DFT results

Formula; Space group; Theory; Result
Y₆BiAs₂Te₃; No. 12; r²SCAN+rVV10; "unscreened plasma frequency 2.76 eV; root-mean-square Fermi velocity 5.08 ×10⁵ m/s; product of electrical resistivity ρ and carrier mean free path λ 35.0 ×10⁻¹⁶ Ω m²; lowest plasma frequency ω_p 2.29 eV; maximum Drude plasma frequency 3.31 eV; resistivity × MFP along the best axis 24.3 ×10⁻¹⁶ Ω m²"
Sr₆GaSi₂; No. 71; r2SCAN; "unscreened plasma frequency 1.90 eV; root-mean-square Fermi velocity 2.73 ×10⁵ m/s; product of electrical resistivity ρ and carrier mean free path λ 51.8 ×10⁻¹⁶ Ω m²; lowest plasma frequency ω_p 0.79 eV; maximum Drude plasma frequency 2.62 eV; resistivity × MFP along the best axis 37.0 ×10⁻¹⁶ Ω m²"
Sc3Rh4Ga; R-3m; r2SCAN; "unscreened plasma frequency 2.09 eV; root-mean-square Fermi velocity 4.11 ×10⁵ m/s; product of electrical resistivity ρ and carrier mean free path λ 49.1 ×10⁻¹⁶ Ω m²; lowest plasma frequency ω_p 2.01 eV; maximum Drude plasma frequency 2.24 eV; resistivity × MFP along the best axis 45.1 ×10⁻¹⁶ Ω m²"
ScRhPdZn; No. 216; r2SCAN; "unscreened plasma frequency 3.90 eV; root-mean-square Fermi velocity 4.22 ×10⁵ m/s; product of electrical resistivity ρ and carrier mean free path λ 15.9 ×10⁻¹⁶ Ω m²"
La₄RhAsTe₂; No. 10; r²SCAN+rVV10; "unscreened plasma frequency 1.97 eV; root-mean-square Fermi velocity 2.54 ×10⁵ m/s; product of electrical resistivity ρ and carrier mean free path λ 35.0 ×10⁻¹⁶ Ω m²; lowest plasma frequency ω_p 1.48 eV; maximum Drude plasma frequency 2.32 eV; resistivity × MFP along the best axis 25.0 ×10⁻¹⁶ Ω m²"
Nb₆MnGa; No. 200; r2SCAN; "unscreened plasma frequency 3.16 eV; root-mean-square Fermi velocity 3.34 ×10⁵ m/s; product of electrical resistivity ρ and carrier mean free path λ 18.3 ×10⁻¹⁶ Ω m²; current spin polarisation P 48 %"
HfPt8Cu2; C2/m; r2SCAN; "unscreened plasma frequency 2.89 eV; root-mean-square Fermi velocity 2.46 ×10⁵ m/s; product of electrical resistivity ρ and carrier mean free path λ 18.0 ×10⁻¹⁶ Ω m²; lowest plasma frequency ω_p 2.69 eV; maximum Drude plasma frequency 3.05 eV; resistivity × MFP along the best axis 14.3 ×10⁻¹⁶ Ω m²"
CuMnTeSe; No. 160; r²SCAN+rVV10; "unscreened plasma frequency 2.75 eV; root-mean-square Fermi velocity 3.99 ×10⁵ m/s; product of electrical resistivity ρ and carrier mean free path λ 28.1 ×10⁻¹⁶ Ω m²; lowest plasma frequency ω_p 2.13 eV; maximum Drude plasma frequency 3.02 eV; resistivity × MFP along the best axis 23.6 ×10⁻¹⁶ Ω m²"
V5Ga; Cmmm; r2SCAN; "unscreened plasma frequency 2.84 eV; root-mean-square Fermi velocity 2.31 ×10⁵ m/s; product of electrical resistivity ρ and carrier mean free path λ 15.3 ×10⁻¹⁶ Ω m²; lowest plasma frequency ω_p 1.91 eV; maximum Drude plasma frequency 3.76 eV; resistivity × MFP along the best axis 8.57 ×10⁻¹⁶ Ω m²"
Ta2RhTe6; C2/m; r²SCAN+rVV10; "unscreened plasma frequency 2.83 eV; root-mean-square Fermi velocity 4.36 ×10⁵ m/s; product of electrical resistivity ρ and carrier mean free path λ 27.7 ×10⁻¹⁶ Ω m²; lowest plasma frequency ω_p 1.73 eV; maximum Drude plasma frequency 3.98 eV; resistivity × MFP along the best axis 14.4 ×10⁻¹⁶ Ω m²"
CaCo₄B₄; No. 86; r2SCAN; "unscreened plasma frequency 2.05 eV; root-mean-square Fermi velocity 2.40 ×10⁵ m/s; product of electrical resistivity ρ and carrier mean free path λ 30.1 ×10⁻¹⁶ Ω m²; lowest plasma frequency ω_p 1.16 eV; maximum Drude plasma frequency 3.14 eV; resistivity × MFP along the best axis 13.2 ×10⁻¹⁶ Ω m²"
Hf₃Zn₂Al; No. 123; r2SCAN; "unscreened plasma frequency 3.75 eV; root-mean-square Fermi velocity 4.31 ×10⁵ m/s; product of electrical resistivity ρ and carrier mean free path λ 15.9 ×10⁻¹⁶ Ω m²; lowest plasma frequency ω_p 2.42 eV; maximum Drude plasma frequency 4.27 eV; resistivity × MFP along the best axis 12.2 ×10⁻¹⁶ Ω m²"
V5Mo6Mn; Immm; r2SCAN; "unscreened plasma frequency 6.25 eV; root-mean-square Fermi velocity 6.18 ×10⁵ m/s; product of electrical resistivity ρ and carrier mean free path λ 8.36 ×10⁻¹⁶ Ω m²; lowest plasma frequency ω_p 5.85 eV; maximum Drude plasma frequency 6.62 eV; resistivity × MFP along the best axis 7.63 ×10⁻¹⁶ Ω m²"
Mg4RhPd2Au; R-3m; r2SCAN; "unscreened plasma frequency 6.41 eV; root-mean-square Fermi velocity 7.80 ×10⁵ m/s; product of electrical resistivity ρ and carrier mean free path λ 10.0 ×10⁻¹⁶ Ω m²; lowest plasma frequency ω_p 6.27 eV; maximum Drude plasma frequency 6.48 eV; resistivity × MFP along the best axis 9.91 ×10⁻¹⁶ Ω m²"
HfCoIrGa; F-43m; r2SCAN; "unscreened plasma frequency 3.43 eV; root-mean-square Fermi velocity 4.91 ×10⁵ m/s; product of electrical resistivity ρ and carrier mean free path λ 21.8 ×10⁻¹⁶ Ω m²"
La₆Pt₅Cu; No. 2; r2SCAN; "unscreened plasma frequency 2.96 eV; root-mean-square Fermi velocity 3.57 ×10⁵ m/s; product of electrical resistivity ρ and carrier mean free path λ 21.5 ×10⁻¹⁶ Ω m²; lowest plasma frequency ω_p 2.79 eV; maximum Drude plasma frequency 3.12 eV; resistivity × MFP along the best axis 19.4 ×10⁻¹⁶ Ω m²"
NbMo₃B₄; No. 38; r2SCAN; "unscreened plasma frequency 5.06 eV; root-mean-square Fermi velocity 5.19 ×10⁵ m/s; product of electrical resistivity ρ and carrier mean free path λ 11.0 ×10⁻¹⁶ Ω m²; lowest plasma frequency ω_p 5.03 eV; maximum Drude plasma frequency 5.08 eV; resistivity × MFP along the best axis 10.5 ×10⁻¹⁶ Ω m²"
Y₂Rh₅GeB₂; No. 127; r2SCAN; "unscreened plasma frequency 2.99 eV; root-mean-square Fermi velocity 5.07 ×10⁵ m/s; product of electrical resistivity ρ and carrier mean free path λ 29.1 ×10⁻¹⁶ Ω m²; lowest plasma frequency ω_p 1.53 eV; maximum Drude plasma frequency 4.70 eV; resistivity × MFP along the best axis 12.2 ×10⁻¹⁶ Ω m²"
TiMoAuAl; No. 47; r2SCAN; "unscreened plasma frequency 3.89 eV; root-mean-square Fermi velocity 4.00 ×10⁵ m/s; product of electrical resistivity ρ and carrier mean free path λ 14.3 ×10⁻¹⁶ Ω m²; lowest plasma frequency ω_p 3.06 eV; maximum Drude plasma frequency 4.74 eV; resistivity × MFP along the best axis 10.6 ×10⁻¹⁶ Ω m²"
Mg₂In₆Ga; No. 12; r2SCAN; "unscreened plasma frequency 7.39 eV; root-mean-square Fermi velocity 11.4 ×10⁵ m/s; product of electrical resistivity ρ and carrier mean free path λ 10.7 ×10⁻¹⁶ Ω m²; lowest plasma frequency ω_p 7.05 eV; maximum Drude plasma frequency 7.55 eV; resistivity × MFP along the best axis 10.1 ×10⁻¹⁶ Ω m²"
Sr₃Pd₆PtB₂; No. 166; r2SCAN; "unscreened plasma frequency 2.68 eV; root-mean-square Fermi velocity 4.78 ×10⁵ m/s; product of electrical resistivity ρ and carrier mean free path λ 34.9 ×10⁻¹⁶ Ω m²; lowest plasma frequency ω_p 2.14 eV; maximum Drude plasma frequency 3.53 eV; resistivity × MFP along the best axis 22.0 ×10⁻¹⁶ Ω m²"
Y₆Sb₂Te₃S; No. 12; r²SCAN+rVV10; "unscreened plasma frequency 2.44 eV; root-mean-square Fermi velocity 4.57 ×10⁵ m/s; product of electrical resistivity ρ and carrier mean free path λ 39.8 ×10⁻¹⁶ Ω m²; lowest plasma frequency ω_p 1.80 eV; maximum Drude plasma frequency 3.12 eV; resistivity × MFP along the best axis 24.9 ×10⁻¹⁶ Ω m²"
Ni₅PtZn₂; No. 65; r2SCAN; "unscreened plasma frequency 5.28 eV; root-mean-square Fermi velocity 4.44 ×10⁵ m/s; product of electrical resistivity ρ and carrier mean free path λ 9.37 ×10⁻¹⁶ Ω m²; lowest plasma frequency ω_p 5.04 eV; maximum Drude plasma frequency 5.41 eV; resistivity × MFP along the best axis 9.05 ×10⁻¹⁶ Ω m²"
VRuAs; No. 189; r2SCAN; "unscreened plasma frequency 1.98 eV; root-mean-square Fermi velocity 1.97 ×10⁵ m/s; product of electrical resistivity ρ and carrier mean free path λ 28.4 ×10⁻¹⁶ Ω m²; lowest plasma frequency ω_p 1.51 eV; maximum Drude plasma frequency 2.67 eV; resistivity × MFP along the best axis 19.3 ×10⁻¹⁶ Ω m²"